| crystal | method | remark | enthalpy of reaction at 298 K [kJ mol⁻¹] |
|---|---|---|---|
| gas-phase formation of PtHCl(CO)₂ and GeH₃Cl from PtCl₂(CO)₂ and GeH₄ via ligand exchange | CCSD(T)//ωB97X-D3(BJ) | not checked against measurements | -41.8 |